- orthorhombic Ti4VCN4 [Immm], (001) surface plane, d_slab = 7.4 Å: GGA-PBEsol electron work function 3.33 eV
- trigonal WAlN2 [P3m1], (11-20) surface plane, d_slab = 4.5 Å: GGA-PBE electron work function 3.42 eV
- rock salt niobium(IV) carbide, (001) surface plane, d_slab = 8.9 Å: DFT-LDA electron work function 3.89 eV; vs experiment: NbC (Fm-3m): work function = 4.02 eV (298 K)
- monoclinic Ta2WMo2 [C2/m], (100) surface plane, d_slab = 6.5 Å: AM05 electron work function 3.56 eV
- tetragonal SrCo2As2 [I4/mmm], (101) surface plane, d_slab = 7.4 Å: r2SCAN meta-GGA electron work function 4.04 eV
- Ti2CoCuSb2 [R3m], (11-20) surface, 8.4 Å film: GGA-PBEsol electron work function 4.43 eV
- orthorhombic CoNiSi2 [Pmc2_1], (010) surface plane, d_slab = 17.3 Å: DFT-LDA electron work function 4.14 eV
- orthorhombic W2MoSi6 [Fmmm], (010) surface plane, d_slab = 3.9 Å: r2SCAN meta-GGA electron work function 4.55 eV
- ZrTi4N5 [C2/m], (100) surface, 4.4 Å film: GGA-PBEsol electron work function 4.11 eV
- orthorhombic FeCoB [Ima2], (010) surface plane, d_slab = 7.6 Å: GGA-PBE electron work function 3.84 eV
- CoFe3 [P4/mmm], (110) surface, 5.9 Å film: PW91 electron work function 4.60 eV
- TaWGe2Si2, (100) film, about 8 Å thick (on the ordered crystal's own axes), with Pt for the outermost Ge: PW91 electron work function 4.84 eV
- rhombohedral antimony, (0001) surface plane, d_slab = 7.3 Å: GGA-PBEsol electron work function 4.32 eV; vs experiment: Sb (R-3m): work function = 4.7 eV
- C40 tantalum digermanide, (0001) surface plane, d_slab = 9.1 Å: r2SCAN meta-GGA electron work function 4.42 eV
- Co [Fm-3m], (001) surface, 6.9 Å film: revPBE electron work function 4.13 eV; vs experiment: Co (fcc, Fm-3m): work function = 5 eV
- Sc2InN3 [P-3m1], (10-10) surface, 5.6 Å film: r2SCAN meta-GGA electron work function 2.79 eV